First-principles data

Formula; Symmetry; Case; Method; Remark; Substitution energy E_sub [eV]
Zr2WGe2; P4/mbm; Nb substituting for Zr, 1 in 12; r2SCAN+SOC; doubtful: it includes the strain energy of another functional's geometry; 1.06